With GGA-PBEsol, we obtain for TmRbSe2 (space group R-3m, rhombohedral) a formation enthalpy of -1.56 eV per atom.